Q: What does a collision-limit estimate on CCSD(T)//PBE0-D3(BJ) give for the gas-phase reaction SnMe3(OSiH3) → SnMe2(OSiH3) + Me (remark: not checked against measurements)?
A: The log10 of an upper bound on the high-pressure rate constant in s⁻¹ at 200 °C is -14.2, the log10 of an upper bound on the high-pressure rate constant in s⁻¹ at 300 °C is -8.6 and the log10 of an upper bound on the high-pressure rate constant in s⁻¹ at 400 °C is -4.6.

Q: What does HSE06 give for Cr on Ti's site in anatase TiO2 in I41/amd (remark: this method missed its lab check on levels)?
A: The emission bandwidth at 300 K for electron capture by a center of charge 0 is 0.73 eV.

Task: estimate the ωB97M-V//ωB97X-D3(BJ) result for gaseous Mo(NtBu)(OH)⁺ (triplet, cation of: (tert-butylimido)(hydroxo)molybdenum) (remark: the singlet is spin-contaminated, so the true gap is probably about twice this).
Answer: electronic energy of the singlet state with respect to the triplet state 0.34 eV

Q: What does rev-vdW-DF2 give for the reaction Ru(CH2CHCHCH2)(PhEt)* → Ru(CH2CHCHCH2)* + PhEt* on Ru(0001) precovered with 7.5 H per nm² (1.59 nm² cell, PhEt: ethylbenzene) (remark: this method missed its lab check on clean surfaces' barriers; the barrier may be far too high, as the path may not begin at the reactant's lowest pose)?
A: The forward barrier E_a,fwd, referenced to the adsorbed reactant is 0.40 eV, the transition-state energy relative to the gas-phase reactant is -2.74 eV and the change in apparent activation energy relative to the clean surface, both measured from the gas phase is 0.53 eV.

Q: What does scalar-relativistic r2SCAN give for a pair of neutral Zr and Te atoms in vacuum (lowest electronic state found, classical scattering, repulsive part of the potential, Te projectile on a stationary Zr target, lab-frame energy) (remark: not checked against measurements)?
A: The nuclear stopping cross section at 240 eV is 657 eV Å², the nuclear stopping cross section at 720 eV is 1220 eV Å², the nuclear stopping cross section at 2399 eV is 2210 eV Å² and the nuclear stopping cross section at 7196 eV is 3550 eV Å².

Task: estimate the r2SCAN result for an O atom (bonded to 1 In and 2 Ga; 3.15 Å from the defect) at interstitial H (charge +1; as a hydroxyl; nearest metals Zn at 2.4 Å, In at 2.6 Å, In at 2.7 Å, In at 2.8 Å and In at 2.8 Å) in a-InGaZnO4 model prepared by cooling at 3 K/ps (remark: not checked against measurements; a learned potential made the glass; without the cell's charged background, about 0.2 eV higher per unit of positive charge; with the core hole its sign may differ).
Answer: initial-state O 1s binding energy relative to the average for oxygen in the defect-free film 0.24 eV and O 1s binding energy shift without final-state effects, relative to the same atom in the absence of the defect 0.04 eV

Q: What does r2SCAN on r2SCAN+rVV10 geometries give for a C atom (bonded to 2 O, and to Si of the surface) of intact adsorbed CO2 on pristine p(2×2)-reconstructed Si(100) with buckled dimers (coverage = 0.85/nm2)?
A: The C Bader charge (ground state) is 1.05 e.

Task: estimate the r2SCAN result for an O atom (bonded to 3 In; 2.10 Å from the defect) at an O vacancy (charge +2; the missing O was bonded to 3 In; nearest metals In at 2.2 Å, In at 2.4 Å, In at 2.6 Å, In at 3.2 Å and In at 3.6 Å) in amorphous In2O3 (remark: not checked against measurements; a learned potential made the glass; without the cell's charged background, about 0.2 eV higher per unit of positive charge; with the core hole its sign may differ).
Answer: initial-state O 1s binding energy relative to the average for oxygen in the defect-free film 0.14 eV and O 1s binding energy shift without final-state effects, relative to the same atom in the absence of the defect 0.38 eV

Q: What does HISS give for the H_i-Sb_Si complex in zinc-blende SiGe in F-43m (ordered alloy, total magnetic moment 0 μB for q = +2 and 1 μB for q = +1, metastable configuration for q = +1) (remark: one charge is never the lowest (negative U); the pair isn't bound at some charges; such values missed their lab check)?
A: The vertical transition energy for radiative electron capture, initial charge state +2 is 0.51 eV, the optical ionization energy (vertical) for electron detrapping from charge +1 is 0.69 eV, the vertical optical emission energy, defect to valence band, charge +1 before capture is 0.66 eV and the E_abs for hole photoemission to the valence band from q = +2 (vertical) is 0.84 eV.

Q: What does HSE06 give for a Ru_Zr center in monoclinic zirconium(IV) oxide (total magnetic moment 0 μB for q = -2 and 1 μB for q = -3) (remark: a lower electronic state was found; one charge is never the lowest (negative U); such energies were too low in their lab check)?
A: The optical ionization energy (vertical) for electron detrapping from charge -3 is 2.69 eV.

Q: What does ωB97M-V/SMD//B3LYP-D4 give for the second transition state in the aqueous cleavage of the Si-O bond of Si(OSi(OH)3)F2-OSi(OH)3 (a cluster model of SiO2) by HF (3 further explicit waters, etchant at 1 mol/L, associative path; at this point: H transfer)?
A: The WBI(Si–O_leaving) is 0.44, the intrinsic atomic orbital (IAO) charge on the Si center is 2.04 e and the IAO charge q(O) of the leaving atom is -0.91 e.

Q: What does HISS give for two H at a single O vacancy site in amorphous In Ga Zn oxide with In, Ga and Zn in the atomic ratio 5:1:3 (remark: a learned potential made the glass; not checked against measurements; a larger cell would probably lower r2SCAN's barrier at most sites)?
A: The between-site standard deviation of the minimum single-jump migration energy E_m for going from two H on metal atoms to one on metal and one in an OH group at charge 0 is 0.29 eV and the site-to-site spread (1σ) in the lowest elementary-step reaction barrier from two metal-coordinated H to H2 at charge 0 is 0.27 eV.

Task: estimate the scalar-relativistic ωB97M-V result for a pair of neutral Li and Pt atoms in vacuum (lowest potential curve found, separated-atom asymptote set to zero) (remark: not checked against measurements).
Answer: V(r = 0.4 Å) 728.9 eV, V(r = 0.45 Å) 521.1 eV, V(r = 0.5 Å) 379.6 eV and V(r = 0.6 Å) 211.9 eV

Q: What does PBEsol give for PdSb2 in Pa-3 (r2SCAN structure)?
A: The ρ₀λ figure of merit in the constant-mean-free-path approximation is 27.4 ×10⁻¹⁶ Ω m².

Q: What does DLPNO-CCSD(T)/CBS//B3LYP-D4 plus ωB97M-V/SMD solvation give for the acid-hydrolytic rupture of the Si–N linkage of Si(NH2)2(OH)-NH2 (a molecular model of silicon nitride) by H3O⁺ in aqueous media (with 3 extra explicit water molecules and 1 M etchant, via an associative route) (remark: this method missed its lab check)?
A: The Gibbs free energy of the reactant complex relative to the separated reactants at 25 °C is -21.6 kJ mol⁻¹, the ΔG of TS1 for Si-O bond formation at 25 °C with respect to the separate reactants is 1.5 kJ mol⁻¹, the Gibbs free energy of TS2 (3 H transfers) relative to the separated reactants at 25 °C is 0.7 kJ mol⁻¹, the relative Gibbs energy of the adduct INT2 (25 °C, separated reactants as zero) is -84.9 kJ mol⁻¹, the Gibbs free energy change from the isolated reactants to transition state 3 (silicon–nitrogen bond scission) at 25 °C is -47.5 kJ mol⁻¹ and the free energy of the product complex with respect to the isolated reactants at 25 °C is -130.8 kJ mol⁻¹.

Q: What does r2SCAN + spin-orbit coupling give for L12 ScGa3 (remark: not checked against measurements)?
A: The G/A (ballistic) across (001) is 0.814 ×10¹⁵ S/m², the G/A (ballistic) across (110) is 0.811 ×10¹⁵ S/m², the G/A (ballistic) across (111) is 0.793 ×10¹⁵ S/m² and the orientation-averaged ballistic conductance per unit area is 0.810 ×10¹⁵ S/m².